ωB97M-V/SMD//B3LYP-D4 run on the third transition state in the aqueous cleavage of the Si-O bond of Si(OSiH3)2F-OSiH3 (a cluster model of SiO2) by H2SO4, 3 further explicit waters, etchant at 1 mol/L, its parts already together, associative path; at this point: Si-O breaks finished: Si-O Wiberg bond order (bond to the leaving group) = 0.25, intrinsic atomic orbital charge on the central Si = 1.94 e, intrinsic atomic orbital charge on the leaving O = -0.84 e
HSE06 on r²SCAN+rVV10 geometries run on the 180° domain wall on (100) in polar orthorhombic (Pca21) HfO2, with the tetragonal pattern kept and the polar layers shifted by half a cell, strained across the polar axis by 0% along a and -1.5% along b (remark: not checked against measurements) finished: calculated band gap (of a single domain, on the supercell's k-mesh) = 6.1 eV, calculated band gap (with the walls, on the supercell's k-mesh) = 6.1 eV, valence band edge relative to a single domain's = 0.02 eV, conduction band edge relative to a single domain's = 0.02 eV
PBEsol (partly with r²SCAN force constants) + T-matrix and Boltzmann transport run on tetragonal germanium dioxide, Ga-for-Ge substitution, -1 charge state, 1 × 10²⁰ defects per cm³, excluding phonon scattering by free carriers (remark: the same calculation in r2SCAN missed its lab check on dopants that give free carriers) finished: mean phonon-defect scattering rate from the mass change alone (1.5 THz) = 0.00032 ns⁻¹, mean phonon-defect scattering rate from the mass change alone (2 THz) = 0.0010 ns⁻¹, mean phonon-defect scattering rate from the mass change alone (3 THz) = 0.0067 ns⁻¹, mean phonon-defect scattering rate from the mass change alone (4 THz) = 0.038 ns⁻¹, mean phonon-defect scattering rate from the mass change alone (6 THz) = 0.20 ns⁻¹, mean phonon-defect scattering rate from the mass change alone (8 THz) = 0.13 ns⁻¹
DFT-PBEsol run on S-doped Σ5 (001) twist grain boundary of fcc Rh, 1.38 solutes per nm² of boundary (remark: the same calculation in r2SCAN missed its lab check) finished: segregation energy from its most stable site in bulk Rh (negative if bound) (most stable site) = -1.34 eV
ωB97M-V//r²SCAN+rVV10 run on SiMe4 adsorbed on bare Cu2O(111), adsorbed as the whole molecule, 0.81 per square nanometre (remark: not checked against measurements) finished: adsorption energy (negative if bound) = -0.89 eV
HSE06-D3(BJ)//r²SCAN+rVV10 run on amorphous Si3N4 with 4.3 × 10¹⁴ F/cm² and 4.3 × 10¹⁴ NH/cm², etch step (*N)2SiF2 + HF(g) + H2O(g) → (*N)SiF3 + *NH + H2O(g) (HF breaking the Si-N back bond, with H2O as the proton's relay; once the site has reacted with 1 HF), cleavage of the 1.72 Å bond of the Si initially coordinated by F at 1.58 and 1.58 Å and N at 1.72 and 1.74 Å, cell area 1.16 nm² (remark: not checked against measurements; a better way to the gas may need less; its edge-sharing tetrahedra may be unusually reactive; one patch of a glass that a learned potential made; one site of one small amorphous model; the surface is metastable, as it has a lower form) finished: desorption energy of the gaseous product = 0.45 eV
r²SCAN+rVV10 run on Hf0.5Zr0.5O2:Mg (Pca2₁, 3.12% cation-site substitution, 1.56% of O sites vacant for charge balance), single-domain (001) epitaxial film at +3% in-plane biaxial strain, single Zr16Hf15MgO63 SQS, 1 ∥ long axis, 3 ∥ polarization defined relative to the fluorite phase (remark: not checked against measurements) finished: elastic constant C44 = 76 GPa, elastic constant C55 = 48 GPa, elastic constant C66 = 85 GPa
DFT-r2SCAN run on amorphous In-Ga-Zn oxide (In:Ga:Zn = 1:3:2), O atom (bonded to 2 In, 1 Ga and 1 Zn; 3.15 Å from the defect) at interstitial H (charge -1; as a hydroxyl; nearest metals Zn at 2.5 Å, In at 2.7 Å, Ga at 2.8 Å, In at 2.8 Å and In at 3.0 Å) (remark: such values missed their lab check; a learned potential made the glass; metals trap two of the electrons, and in HSE06 such forms are almost never as stable as charge +1; includes a lasting rearrangement of the glass) finished: quadrupole coupling C_Q of ¹⁷O = 3.64 MHz, field-gradient asymmetry η = 0.60
HSE06 on r²SCAN+rVV10 geometries run on polar Pca2₁ HfO2 with cation-site V and anion-site N fractions of 6.25% and 3.12% respectively, zero stress, single Hf30V2O62N2 SQS, homogeneous polarization switching via the tetragonal phase finished: calculated band gap (at the transition state) = 3.5 eV
r²SCAN+rVV10//rev-vdW-DF2 run on HCOOH* → HCO* + OH* on CO-precovered Ru(0001) (9.8 CO/nm²), supercell area of 1.02 nm² (remark: not checked against measurements) finished: reaction energy (each species adsorbed separately) = -0.06 eV
DFT-PBEsol run on single Co adatom on H-terminated Si(111) (one H per surface Si atom), adsorbate–surface reactions permitted (remark: the same calculation in r2SCAN+rVV10 missed its lab check; an atom lies within the surface; it reacts with the surface, and a lower structure may well be missing) finished: binding energy against the free atom (positive if bound) = 4.63 eV
ωB97M-V/C-PCM//B3LYP-D4 run on breaking of the Al-N bond in a cluster model of AlN, Al(OH)2(H2O)-NHAl(OH)2(H2O), on reaction with HF2⁻ in the aqueous phase, plus 3 explicit H2O, etchant conc. 1 M, route beginning with attachment of the incoming group to the metal (remark: this method missed its lab check; the change with temperature is unreliable; the metal has fewer neighbors than in many solids, so may react far more easily than its film; the metal may hold too few waters; ωB97M-V's barriers on metals are below measured ones; forms with a further bridge, which can be much lower, were left out) finished: log10 of the Eyring rate per bond in s⁻¹ (80 °C, 1 mol/L of etchant) = 5.5
ωB97X-D3(BJ) run on gas-phase reaction Al(CH3)3 + Si(OH)(OSiH3)3 → Al(OSi(OSiH3)3)(CH3)2 + CH4, second reactant: a molecular model of a lone silanol; surface modeled: silica finished: Al-C distance (reacting bond in the first reactant) = 1.96 Å, Al-C Mayer bond order (reacting bond in the first reactant) = 1.05, Hirshfeld charge on the Al in the first reactant = 0.59 e, H-O distance (reacting bond in the second reactant) = 0.96 Å, H-O Mayer bond order (reacting bond in the second reactant) = 0.93
DFT-r2SCAN run on GaAs (F-43m) with 6.25% of the Ga atoms replaced by Zn (1.4×10²¹ cm⁻³), periodic charge-neutral doping, pristine r2SCAN lattice constants, SOC not included (remark: not checked against measurements) finished: Fermi level below the valence band edge = 0.328 eV, Fermi level below the conduction band edge = 1.254 eV
DFT-HSE06 run on a Ge dangling bond (backed by three Ge) near the interface of GeO2 on Ge(001), 0.9 Å into the Ge from interface 1, total charge 0, reaction: Ge• + HF → Ge-F + H (remark: one path at one site in one model; not checked against measurements) finished: energy of the initial state relative to the neutral dangling bond alone and HF in the gas = -0.09 eV, energy of the final state relative to the neutral dangling bond alone and HF in the gas = 1.75 eV, reaction energy from separated reactants to separated products = 1.66 eV
ωB97M-V//PBE0-D3(BJ) run on gas-phase reaction RuCp2 + NH3 → RuCp(NH2) + CpH (remark: not checked against measurements; the saddle lies below the separated products; the barrier from the reactants' complex may be much higher) finished: activation enthalpy at 298 K (one step, from separated reactants) = 244.1 kJ/mol, Gibbs energy of activation at 298 K and 1 bar (one step, from separated reactants) = 282 kJ/mol, Gibbs energy of activation at 500 K and 1 bar (one step, from separated reactants) = 308 kJ/mol, Gibbs energy of activation at 700 K and 1 bar (one step, from separated reactants) = 334 kJ/mol
r²SCAN+rVV10 run on one Cr atom on free-standing monolayer 1H-WSe2 with one Se vacancy in the upper face, where it lands from below finished: Bader charge of Cr = 0.73 e, Hirshfeld moment of Cr = 4.61 μB, net spin moment = 6 μB, shortest Cr-Se distance = 2.52 Å, shortest Cr-W distance = 3.20 Å
RPBE//rev-vdW-DF2 run on reaction Mo(CH2CHCH2)Cp(CO)2* + O* → Mo(CH2CHCH2)(CO)2* + cyclo[CH(O)CHCHCHCH]* on Mo(321) (remark: the barrier may be far too high, as the path may not begin at the reactant's lowest pose; only an estimate, as no saddle converged) finished: activation barrier from the separately adsorbed reactants = 3.95 eV
r²SCAN-D4//ωB97X-D3(BJ) run on the gas-phase dissociation GaH2F → GaH2 + F (remark: not checked against measurements) finished: bond dissociation energy at 0 K = 5.62 eV
DFT-r2SCAN run on TaSi2 (P6222), Ni on Ta's site finished: Bader charge of Ni = -0.20 e, magnetic moment of Ni = 0.0 μB, relaxation volume = -3.4 Å³, shortest Ni-Si distance = 2.37 Å, shortest Ni-Ta distance = 2.97 Å
CCSD(T)//PBE0-D3(BJ) run on gas-phase reaction PMe2(SiMe3) → PMe2 + SiMe3 finished: bond dissociation enthalpy at 298 K = 298.6 kJ/mol
HSE06 on r²SCAN geometries run on underdense amorphous InGaZnO4 of density 4.75 g/cm³, H atom (of a hydroxyl; nearest O at 0.966 and 2.90 Å; its O has In at 2.23 Å (which has 5 O), In at 2.26 Å (5 O), Zn at 2.37 Å (4 O)) at interstitial H (charge +1; as a hydroxyl; nearest metals In at 2.7 Å, In at 2.8 Å, Zn at 2.9 Å, In at 3.2 Å and In at 3.6 Å) (remark: such values missed their lab check, which had only other elements; a learned potential made the glass; includes a lasting rearrangement of the glass) finished: quadrupole coupling C_Q of ²H = 0.309 MHz, field-gradient asymmetry η = 0.02
DFT-PBEsol run on Bi solute at the Σ3 (111)[1-10] STGB in fcc Cu, 1 solute atom per 0.66 nm² (remark: only its sign in r2SCAN was checked against measurements) finished: Rice-Wang change in the work of separation per solute atom (negative if embrittling) (solute at its most stable site on either fracture surface) = -2.65 eV
r²SCAN+rVV10 run on Bi ad-cluster of 3 atoms on Ta(110), lowest-energy isomer identified, without surface reaction (remark: this method missed its lab check) finished: binding energy per atom against isolated adatoms (positive if bound) = 0.05 eV, energy to detach one atom as an isolated adatom = 0.10 eV, binding energy per atom against free atoms (positive if bound) = 4.29 eV
TASK run on V_O with 2 added H near the a-HfO2/a-InGaZn4O7 interface, within non-crystalline HfO2, 1.0 Å from interface no. 1 (remark: one site in one model; one charge is only metastable; the passivant doesn't stay bonded at the defect; the defect moves or rebonds away from this site; a nearby site is lower; a lower state of another sort isn't counted; its depth differs with its charge; the same calculation in HSE06 missed its lab check) finished: transition level above valence band of amorphous InGaZn4O7 (+4/+2) = 2.44 eV
DFT-PBEsol run on diffusion of the Al vacancy along the coincidence interface of RuAl(110) with Ta-terminated WC-type TaN(0001), coincidence-site match of 6:10 surface cells, θ = 24.7°, TaN strain 1.6%, -0.5% (remark: the same calculation in r2SCAN missed its lab check; an idealized interface; not relaxed in its magnetic state) finished: segregation energy from the same defect in bulk RuAl (negative if bound) = -1.15 eV
optB88-vdW//r²SCAN+rVV10 run on amorphous SiO2 with 4.1 OH/nm², reaction [C2H3O2]* + Hf(MeCp)2Me(OMe) → Me* + [C2H3O2]Hf(MeCp)2(OMe) (Hf(MeCp)2Me(OMe) = methoxo(methyl)bis(methylcyclopentadienyl)hafnium) at a full inhibitor layer of acetic acid (bound by AcOH + OH* → C2H3O2* + H2O; 3.4 per nm²), less one molecule per cell,, surface cell area 1.45 nm² (remark: not checked against measurements; one patch of a glass that a learned potential made; the separated products may be too high; the slab has a lower form) finished: reaction energy (from the separated reactants to the separated products) = -0.71 eV
transition-state theory with Eckart tunneling on r²SCAN-D4//ωB97X-D3(BJ) run on exchange reaction Pt(CH3)2(CO)2(g) + AlCl3(g) → Pt(CH3)Cl(CO)2(g) + Al(CH3)Cl2(g) (remark: not checked against measurements; overstated, as the saddle lies below the reactants) finished: log10 of the rate constant in cm³ molecule⁻¹ s⁻¹ (100 °C, high-pressure limit) = -17.1, log10 of the rate constant in cm³ molecule⁻¹ s⁻¹ (200 °C, high-pressure limit) = -16.8, log10 of the rate constant in cm³ molecule⁻¹ s⁻¹ (300 °C, high-pressure limit) = -16.5, log10 of the rate constant in cm³ molecule⁻¹ s⁻¹ (400 °C, high-pressure limit) = -16.3
ωB97X-D3(BJ) run on gaseous GaHEt⁻, singlet, anion of: ethylhydridogallium finished: Ga-H distance (center to ligand) = 1.715 Å, Ga-C distance (center to ligand) = 2.090 Å, C-Ga-H angle = 95 degrees
CCSD(T)//ωB97X-D3(BJ) run on loss of Cl⁻ from HfCl2(NH2)2 on gas-phase electron attachment to leave neutral HfCl(NH2)2 (remark: not checked against measurements) finished: thermochemical threshold energy at 0 K = 1.82 eV
r²SCAN+rVV10 run on amorphous SiBCN with 8 at.% H (Si28B24N54C8H10 model), reaction Si-N + H2 → Si-H + H-N of one molecule with one Si-N bond, lowest identified by screening such bonds (remark: barely checked against measurements; the glass is a bond-switching model; this glass's gap and easiest reactions may be those of defects; probably about 0.2 eV too low, to judge by coupled cluster on molecules; the molecule may have easier ways to react) finished: transition-state energy (relative to the free gas and the empty glass) = 0.81 eV
r²SCAN+rVV10 run on one Ag atom on free-standing pristine monolayer 1T-HfS2 (remark: not checked against measurements; may not be converged) finished: barrier to pass through the sheet from where it lands = 3.38 eV